Within DFT-HSE06, the (10-10) facet of Pt3Ag2 (space group P-3m1, No. 164) (9.5 Å slab) (remark: doubtful) is found to have a work function of 4.75 eV.

Within DFT-PBEsol, Si substituting for In (site 1 of 2) in Cu2ZnIn2S5 (space group P1) (1 in 8) is found to have an energy of substitution of 0.96 eV.

The (010) surface of TaW2Mo (space group Immm) (4.5 Å film) was studied in DFT-PBEsol, where its specific surface energy equals 3.27 J/m².

Within rev-vdW-DF2, Si substituting for N in Hf2N2Se (space group P63/mmc) (1 in 16) (remark: doubtful: the moment doesn't fit the electron count, so bands are partly filled on this k-mesh) is found to have a cell spin magnetic moment of 0.667 μB and a maximum spin magnetic moment on a single atom of 0.097 μB.

The (110) facet of MnP-type platinum monogermanide (space group Pnma, No. 62) (6.2 Å slab) was studied in DFT-PBEsol, where its work function equals 4.77 eV.

Within DFT-HSE06, the (010) facet of CuZn3Ga (space group Cmcm, No. 63) (11.5 Å slab) is found to have a work function of 4.00 eV.

Within DFT-r2SCAN, the point defect La_Sr in Sr2AuZn4Ge3 (space group C222, No. 21) (1 in every 6 substituted) is found to have a length of lattice vector a of 6.116 Å, a length of lattice vector b of 6.093 Å, a lattice parameter c of 10.79 Å, a mean distance between the dopant and its 16 nearest neighbours of 3.364 Å and a change in average atomic volume of -0.261 %.

The (010) facet of BaPtAuBiSb (space group P2_1/m, No. 11) (9.6 Å slab) was studied in DFT-r2SCAN, where its specific surface energy equals 0.59 J/m².

A (110) surface slab of PdSn (≈10 Å thick, Sn → Ge substitution at the outermost Sn sites) was studied in HISS, where its electronic density of states near the Fermi level (within about 0.2 eV) equals 0.278 states/eV per atom.

Within MACE-MPA-0 (machine-learned potential), CrRh (space group Cmmm) is found to have a formation enthalpy of -0.09 eV per atom.

Mn2Au10AlIn (space group I4/mmm, No. 139) was studied in MACE-MPA-0 (machine-learned potential) (remark: doubtful: the cell and its end members may not have kept one structure), where its ΔE_mix vs. P4/mmm MnAu5In and P4/mmm MnAu5Al equals 24.50 meV per atom.

BaSrUNiO6 (space group F-43m, No. 216) was studied in DFT-r2SCAN, where its bulk elastic modulus equals 130 GPa.